Computed values

crystal & symmetry & case & method & formation energy from the elements [eV atom⁻¹] & measured \\
\hline
NiSi4 & R-3m & no spin & r²SCAN & -0.11 & - \\
NaAlF$_{4}$ (sodium tetrafluoroaluminate) & Pnc2, orthorhombic & - & r²SCAN & -3.59 & - \\
Y$_{3}$Sc$_{3}$OsTe$_{2}$ (yttrium scandium osmium telluride) & P$\bar{6}$2m, hexagonal & - & r²SCAN & -0.87 & - \\
TeIBr & P2$_{1}$/m, monoclinic & - & r2SCAN+D4 & -0.17 & - \\
MoO$_{3}$·2H$_{2}$O & P2$_{1}$, monoclinic & - & r2SCAN+rVV10 & -1.47 & H2MoO4(H2O) (P21/c): formation enthalpy = -1360 kJ/mol (298 K, yellow form) \\
KSi$_{2}$N$_{3}$ & Cmc2$_{1}$, orthorhombic & - & r²SCAN & -1.11 & - \\
Tl$_{2}$SrSb$_{2}$Se$_{5}$ & R3m, rhombohedral & - & r²SCAN & -0.74 & - \\
HfZrN$_{2}$Se & P$\bar{6}$m2, hexagonal & - & r²SCAN & -1.89 & - \\
ZnInO(BO$_{3}$) & C2/m, monoclinic & - & r²SCAN & -1.99 & - \\
CsNi$_{3}$As$_{3}$ (cesium nickel arsenide) & P6$_{3}$/m, hexagonal & - & r2SCAN+rVV10 & -0.35 & - \\
Pd8Pt11Zn5 & P4/mmm & - & r²SCAN & -0.31 & - \\
Mo$_{2}$TcH (molybdenum technetium hydride) & P$\bar{3}$m1, trigonal & - & GGA-PBEsol & 0.08 & - \\
Ga(NH2)F2 & Amm2 & - & HSE06+D3 & -1.54 & - \\
InGaF4 & Cmcm & - & r²SCAN & -2.53 & - \\
ZrSi2-type hafnium digermanide & - & - & r²SCAN & -0.48 & - \\
NaMo$_{2}$P$_{4}$H & P2$_{1}$/m, monoclinic & - & r2SCAN+rVV10 & -0.44 & - \\
NdAlGe (neodymium aluminum germanide) & I4$_{1}$md, tetragonal & - & r²SCAN & -0.78 & - \\
CsNa2Au3Bi2 & P-3m1 & - & r2SCAN+rVV10 & -0.26 & - \\
TlBiSe2 & R-3m & - & r2SCAN+rVV10 & -0.51 & - \\
MgPd$_{3}$H (magnesium palladium hydride) & Pm$\bar{3}$m, cubic & - & r²SCAN & -0.45 & - \\
CaTiOF4 & Cc & - & GGA-PBEsol & -3.58 & - \\
SiI & P6$_{3}$/mmc, hexagonal & - & vdW-DF3-opt2 & -0.10 & - \\
Cs₂NaAlSb₂ & Ibam & - & r2SCAN+rVV10 & -0.65 & - \\
GeHSeF & P2$_{1}$, monoclinic & - & r²SCAN & -0.89 & - \\